r2SCAN gives Sc6Se3Te2O (C2/m, No. 12) a formation energy from the elements of -1.7 eV per atom.
HSE06 predicts that CoPtCu (Imm2) has a formation energy from the elements of -0.3 eV per atom.